DFT results

CSi7 (R3m); DFT-PBEsol; DOS within ~0.4 eV of EF: 0.097 states/eV per atom
D023 ZrAl3 (I4/mmm); DFT-r2SCAN; DOS within ~0.4 eV of EF: 0.254 states/eV per atom
NbSSe (P-6m2), neutral Nb vacancy (site 3 of 3), 36-atom cell; PBE+D3(BJ); DOS within ~0.4 eV of EF: 0.698 states/eV per atom
WMoN2 (P63/mmc), Sn atom occupying a Mo lattice site, 25% Sn; DFT-PBE; DOS within ~0.4 eV of EF: 0.411 states/eV per atom
In (Im-3m); BLYP (remark: doubtful); DOS within ~0.4 eV of EF: 0.553 states/eV per atom
Ti2TaNbB8 (Pmmm); DFT-PBEsol; DOS within ~0.4 eV of EF: 0.248 states/eV per atom
W2MoCrN4 (P-3m1), O atom occupying a N lattice site (next to 3 Cr and 3 W), 6.25% O; TPSS (remark: doubtful); DOS within ~0.4 eV of EF: 0.515 states/eV per atom
Pb2Pd3As (R-3m), neutral Pb-on-Pd antisite, 24-atom cell; DFT-PBE; DOS within ~0.4 eV of EF: 0.409 states/eV per atom
Pb4SiGe (P4/mmm); DFT-PBE; DOS within ~0.4 eV of EF: 0.386 states/eV per atom
Pb3Si3N8 (C2); DFT-r2SCAN; DOS within ~0.4 eV of EF: 0.027 states/eV per atom
CaAl2Si2 (P-3m1), Ga substituting for Al, 25% Ga; DFT-PBEsol; DOS within ~0.4 eV of EF: 0.163 states/eV per atom
Re7B3 (P63mc); RPBE; DOS within ~0.4 eV of EF: 0.514 states/eV per atom
BaFe2Al9 (P6/mmm), Au substituting for Fe, 16.7% Au; DFT-PBEsol; DOS within ~0.4 eV of EF: 0.433 states/eV per atom
Nb2SSe3 (P3m1), neutral missing Nb atom (next to 3 S and 3 Se), 24-atom cell; r²SCAN+rVV10 (remark: doubtful); DOS within ~0.4 eV of EF: 0.584 states/eV per atom
Co4Al3Fe (Im-3m); DFT-PBEsol; DOS within ~0.4 eV of EF: 0.520 states/eV per atom; DOS spin polarization near EF: 18.21 %; maximum spin magnetic moment on a single atom: 2.683 μ_B
TiWV2Ge8 (C222); DFT-r2SCAN; DOS within ~0.4 eV of EF: 0.500 states/eV per atom; TiVGe4–WVGe4 mixing energy (F222 endmembers as reference): 8.079 meV per atom
L12 Pd3Fe, neutral missing Pd atom, 32-atom cell; DFT-r2SCAN; DOS within ~0.4 eV of EF: 0.679 states/eV per atom; DOS spin polarization near EF: -41.20 %; total spin moment per cell: 34.39 μ_B; maximum spin magnetic moment on a single atom: 3.529 μ_B
HfNbC2 (Pmmn), neutral missing Nb atom, 32-atom cell; DFT-PBE; DOS within ~0.4 eV of EF: 0.266 states/eV per atom
L12-ordered AgAu3; DFT-PBE; DOS within ~0.4 eV of EF: 0.285 states/eV per atom; Voigt–Reuss–Hill shear modulus: 23.42 GPa; Young's modulus (Voigt–Reuss–Hill average): 66.19 GPa; ΔE_mix vs. Fm-3m Ag and Fm-3m Au: -46.38 meV per atom
ZrTiC2 (R-3m), Hf atom occupying a Zr lattice site, 1 in 7; DFT-PBE; DOS within ~0.4 eV of EF: 0.167 states/eV per atom
BiRuO3 (R3c); DFT-PBE (remark: doubtful); DOS within ~0.4 eV of EF: 0.630 states/eV per atom
TiVO4 (Cmmm), neutral missing Ti atom, under +1% of biaxial strain in the (001) plane ({001} on the underlying tetragonal axes), 24-atom cell; DFT (LDA); DOS within ~0.4 eV of EF: 0.067 states/eV per atom; total spin moment per cell: 0.000 μ_B; maximum spin magnetic moment on a single atom: 0.000 μ_B
Zr3TiN4 (Pm-3m), neutral Zr-on-Ti antisite, 32-atom cell; rVV10; DOS within ~0.4 eV of EF: 0.369 states/eV per atom
strontium digallide (SrGa2) (P6/mmm); rev-vdW-DF2; DOS within ~0.4 eV of EF: 0.428 states/eV per atom
Hf2Zr2C3N (R-3m), neutral missing C atom (next to 3 Hf and 3 Zr), 32-atom cell; DFT-PBEsol; DOS within ~0.4 eV of EF: 0.216 states/eV per atom
Ge3C (P3m1), neutral missing Ge atom (site 2 of 6), 32-atom cell; DFT-PBE; DOS within ~0.4 eV of EF: 0.190 states/eV per atom
Si2CGe (Pmn21), B atom occupying a C lattice site, 12.5% B; DFT-PBE; DOS within ~0.4 eV of EF: 0.127 states/eV per atom
Ru2CoNiAl4 (R-3m), Pd substituting for Ru, 1 in 8; DFT-PBE; DOS within ~0.4 eV of EF: 0.288 states/eV per atom
Hf2SSe2Te (P3m1), neutral missing Se atom (site 1 of 2), 24-atom cell; PBE+D3(BJ) (remark: doubtful); DOS within ~0.4 eV of EF: 0.383 states/eV per atom
Ru4IrCu3Al6 (Amm2), Ga atom occupying an Al lattice site (site 3 of 6), 8.33% Ga; optB88-vdW; DOS within ~0.4 eV of EF: 0.472 states/eV per atom
FeNbSe4 (P-6m2); PBE+D3(BJ); DOS within ~0.4 eV of EF: 0.639 states/eV per atom; DOS spin polarization near EF: -10.72 %; maximum spin magnetic moment on a single atom: 1.690 μ_B
Ti2HfCN2 (Immm), under -0.8% of biaxial strain in the (100) plane (on the ordered crystal's own axes); DFT-r2SCAN; DOS within ~0.4 eV of EF: 0.307 states/eV per atom